Ti3Cu2In3 in #189
functional: SevenNet-0 (machine-learned potential)
elastic constant C44: 23.34 GPa
Poisson's ratio (Hill average): 0.400
longitudinal speed of sound in a polycrystal: 4.122 km/s
transverse speed of sound in a polycrystal: 1.681 km/s
elastic Debye temperature: 217.2 K

CrTe2, sheet
functional: HSE06
remark: doubtful: this k-mesh is coarse for a metal
work function: 5.75 eV

Nb2FeIr in #123
functional: MACE-MPA-0 (machine-learned potential)
volume: 15.5 Å³ per atom

GdCo2Ge2 in #139, constrained to the NpCo2Ge2 lattice
functional: HSE06
remark: doubtful: the cell isn't fully relaxed
calculated band gap: 0.00 eV

LiSr2RuO6 in #87
functional: GGA-PBEsol
remark: doubtful
lowest optical phonon at the zone centre (negative if imaginary): 62.45 cm⁻¹

N in Immm, at 4.5 GPa
functional: TASK
mean electron mass: 1.50 electron masses

WAlO4 in #12, +3% equibiaxial strain in (100)
functional: DD-r2SCANH
calculated band gap: 2.58 eV

Mn3Co2PtNi2 in #42, +1.2% equibiaxial strain in (001)
functional: HSEsol
remark: doubtful: the run may have ended in a false, metastable or unconverged electronic or spin state
net moment: 0.00 μB per atom